{"compound": "rhombohedral BaIr₂Ni", "space_group": "R3m", "method": "PET-OMat-S (machine-learned potential)", "volume [A^3/atom]": 23.0}